Calculated properties

Crystal; Symmetry; Case; Theory; Remark; Result
aqueous cleavage of the In-O bond of In(OH)2(H2O)-OSn(OH)3 (a cluster model of an oxide of In, Ga, Zn or Sn, such as IGZO or ITO) by H2O2 (keeping its O-O bond); -; 3 further explicit waters, etchant at 1 mol/L, a path on which the metal first binds the new group; ωB97M-V/SMD//B3LYP-D4; "this method missed its lab check; includes the metal's uptake of water; the metal may hold too few waters; forms with a further bridge, which can be much lower, were left out"; Gibbs free energy of the product complex relative to the separated reactants at 25 °C -45.6 kJ mol⁻¹
SiClF2 adsorbed on Mo/Si-terminated tetragonal MoSi2(110); -; -; RPBE//rev-vdW-DF2; the same calculation in rev-vdW-DF2 missed its lab check; E_f (vs. HF(g), SiH4(g), HCl(g), H2(g)) -3.59 eV
P at the Σ7 (321)[-111] STGB of bcc W; -; one solute atom per 0.94 nm²; DFT-PBEsol; only its sign in r2SCAN was checked against measurements; ΔW_sep per solute atom (Rice-Wang), solute at the most stable site of either fracture surface, negative for embrittlement -1.26 eV
reaction AlHCl2(g) + e⁻ → AlHCl⁺(g) + Cl⁻(g) + e⁻; -; -; B2GP-PLYP-D3(BJ)//ωB97X-D3(BJ); not checked against measurements; thermochemical threshold at 0 K 8.89 eV
the asymmetric 26.5° grain boundary (7 -12 4)/(-13 -6 2) (Σ19) in CsCl-type RuAl; -; -; PBEsol + Landauer transport; "the same calculation in r2SCAN missed its lab check on pure metals' clean boundaries; a form of nearly equal energy has another resistance"; "RA product 1.23 fΩ m²; R̄ (incident from (7 -12 4) grain) 62.8 %; R̄ (incident from (-13 -6 2) grain) 62.1 %; Landauer conductance per unit area 0.5070 ×10¹⁵ S/m²"
amorphous InGaZnO4 generated with a cooling rate of 270 K/ps; -; "In atom (neighbours O at 2.04, 2.09, 2.12 and 2.20 Å; nearest metal Ga at 3.26 Å; 2.16 Å from the defect) with the most spin in its sphere at an O vacancy (charge +1; the missing O was bonded to 2 In and 2 Zn; nearest metals Zn at 1.9 Å, In at 2.2 Å, In at 2.3 Å, Zn at 2.5 Å and Zn at 3.2 Å)"; DFT (r2SCAN); "not checked against measurements; a learned potential made the glass; this method's Ga and In couplings were 30 to 70% too small in two measured radicals; the isotropic part lacks core polarization; this form is never the stable one in HSE06"; "isotropic part of the ¹¹⁵In hyperfine tensor 1565 MHz; ¹¹⁵In A-tensor principal value (smallest by absolute value) 1528 MHz; A_mid(¹¹⁵In) (hyperfine principal value of intermediate magnitude) 1531 MHz; largest-magnitude principal value of the ¹¹⁵In hyperfine tensor 1635 MHz"
Sn(NMe2)4 adsorbed on Si0.5Ge0.5(100), with OH on each dimer's Si and H on its Ge, on alternate sides of the row; -; coverage 0.82 per nm², intact; RPBE-D3//r2SCAN+rVV10; "not checked against measurements; one random arrangement of the alloy; at best metastable, as a reacted form is lower in r2SCAN+rVV10"; adsorption energy, negative when adsorption is favourable -1.06 eV
H-covered Si(111) with one adatom bound to each topmost Si; -; etch step (*Si)GeH2(OH) → *Si(OH) + GeH2(g) (GeH2 leaving), 1.15 nm² cell; r2SCAN+rVV10; the saddle covers only part of the step; "Si-O distance at the transition state (a bond that the reaction forms) 1.99 Å; scissile Ge–O bond length in the transition structure 1.97 Å; scissile Ge–Si bond length in the transition structure 2.46 Å"
Ga2O3 in the amorphous phase; -; "O atom (bonded to 3 Ga; 2.79 Å from the defect) (the higher in coupling of 2 such) at interstitial H (charge -1; as H on metal; nearest metals Ga at 1.5 Å, Ga at 2.3 Å, Ga at 3.0 Å, Ga at 3.4 Å and Ga at 3.5 Å)"; HSE06 on r2SCAN geometries; "such values missed their lab check; a learned potential made the glass; usually not the lowest form at this charge; includes a lasting rearrangement of the glass"; C_Q(¹⁷O) 5.65 MHz
unsupported 6-cation-layer ZrO2 (110) slab cleaved from the tetragonal P42/nmc phase; -; indexed on a 3.6 × 3.6 × 5.2 Å cell, with 1 × (3 O replaced by 2 N) on each face per 26 Å² cell; r2SCAN on r2SCAN+rVV10 geometries; "not checked against measurements; it may have no barrier to the lower form; only metastable"; "γ_surf (mean of both faces, relative to the crystal and free NH3 and H2O at 0 K) 5.0 J m-2; relative energy (references: monoclinic P21/c bulk, free NH3 and free H2O, 0 K) 1450.4 meV per cation; substitution energy relative to the bare film per 3 O replaced with 2 N, with NH3 as reactant and H2O as product (negative if favourable) 5.129 eV; magnitude of the vacuum-level offset between the two faces 1.73 eV"
pair of neutral Sr and Os atoms in vacuum; -; lowest electronic state found, spin-unrestricted; scalar-relativistic r2SCAN; -; "net number of unpaired spins at a separation of 0.35 Å 2; net number of unpaired spins at a separation of 0.4 Å 2; net number of unpaired spins at a separation of 0.45 Å 0.00; net number of unpaired spins at a separation of 0.5 Å 0.00; net number of unpaired spins at a separation of 0.6 Å 0.00; net number of unpaired spins at a separation of 0.7 Å 0.00"
the reaction SiHCl* → SiCl* + H* on Rh(211); -; -; optB88-vdW//rev-vdW-DF2; not checked against measurements; energy change of the surface reaction, each species adsorbed on its own -1.24 eV
the reaction cyclo[CH(O)CH2CHCHCHCHCH2CH]* + O* → cyclo[C(O)CH2CHCHCHCHCH2CH]* + OH* on Cu(111); -; -; r2SCAN+rVV10//rev-vdW-DF2; the same calculation in rev-vdW-DF2 missed its lab check; activation energy relative to the separately adsorbed reactants 1.57 eV
interstitial H in amorphous In-Ga-Zn-O with an In:Ga:Zn atomic ratio of 4:2:3; -; 168-atom sample no. 1; HISS + transition-state theory with r2SCAN prefactors; "a learned potential made the glass; the activation energy is too high, to judge by measurements; the highest saddle's energy is only estimated"; "Arrhenius activation energy of the defect diffusivity (q = +1, 100–400 °C) 1.67 eV; log10 D0 (cm²/s), q = +1, 100–400 °C -0.2"
beta-trisilicon tetranitride; -; defect pair of phosphorus incorporated on the silicon sublattice and carbon incorporated on the nitrogen sublattice, charge 0, C1 symmetry, local vibrational mode: the 2nd highest of 2, mostly of atoms other than the defect's P and C, in a phonon gap; HSE06 at r2SCAN's lattice; its lab check passed, but had no case like this; harmonic vibrational frequency 829 cm-1
the (30-35) twin boundary in WC-type TaN; -; -; DFT (r2SCAN); a lower structure may exist; r_max of interstitial sites (site centre to nearest nucleus) 2.17 Å
SiOCH model surface of methylated a-SiO2 (2.8 Si-CH3/nm², 1.4 OH/nm²); -; butanal adsorbed, 1.45 nm² cell; r2SCAN+rVV10; "one patch of a glass that a learned potential made; the slab may have a lower form"; "closest approach of the molecule's O to any surface H atom 1.72 Å; total Bader charge of the adsorbed molecule 0.03 e"
layered hexagonal (held flat) AlN with Gd on 33.3% of the cation sites; -; clamped to the wurtzite phase's (0001) plane at -2% biaxial strain, one quasi-random Al32Gd16N48 cell; DFT (r2SCAN); not checked against measurements; "lattice parameter a 3.289 Å; c-axis lattice parameter 5.555 Å"
carborundum (SiC); F-43m, #216; lattice C atom given an initial recoil energy, bonded to 4 Si, 184-atom cell at 0 K, kicked about 3° off [100], 52° from pointing at a bonded neighbour, on a line that passes 0.2 Å from the C atom 4.3 Å ahead; RPBE molecular dynamics; not checked against measurements; TDE for any surviving defect 16.4 eV
pyrite-type gold diantimonide; -; r2SCAN structure; r2SCAN + SOC + Boltzmann transport with a constant mean free path; the same calculation in r2SCAN missed its lab check; ordinary RH at 295 K (low-field limit, negative if electron-like) -1.43 ×10⁻¹⁰ m³/C
hydroxylated monoclinic HfO2(-111), with 2.3 terminal OH and 2.3 bridging OH per nm²; -; band of the bend of OH bonded to Hf (one mode per cell) at the reacting site before the step O-H* + WF6 → O-WF5* + HF, 1.3 nm² cell; r2SCAN+rVV10; such values missed their lab check in r2SCAN+rVV10; harmonic frequency 693 cm-1
the gas-phase reaction CH3C(CH3)C(CH3)CH3 → dmbd + H2; -; dmbd: 2,3-dimethylbutadiene; transition-state theory on ωB97M(2)//PBE0-D3(BJ) with Lindemann falloff; the same calculation in ωB97M-V missed its lab check on main-group rates; log10 of the pressure-dependent rate constant in s⁻¹ at 300 °C and 100 Pa of N2 -11.9
cubic gallium monophosphide; -; diffusion of interstitial chlorine, path: the lowest for long-range travel, charge +1; hybrid DFT (HSE06); "a rival form or path lies close; not checked against measurements"; "migration volume (positive if pressure raises the barrier) 3.1 Å3; dE_m/dε for in-plane biaxial strain, (001) plane (ε > 0 in tension, min. over orientations) -45 meV/%; biaxial strain sensitivity of the activation energy for migration, (001) plane, tension positive, signed maximum over orientations 32 meV/%; lowest (signed) strain coefficient of the migration energy among orientations, under uniaxial tension along [110] -30 meV/%; maximum strain derivative of the migration barrier over orientations, uniaxial stress along [110] (tensile strain positive) 61 meV/%"
H2O on Mo(321); -; -; r2SCAN+rVV10//rev-vdW-DF2; the same calculation in rev-vdW-DF2 missed its lab check; surface binding energy of the adsorbate, Eb (negative if bound) -0.98 eV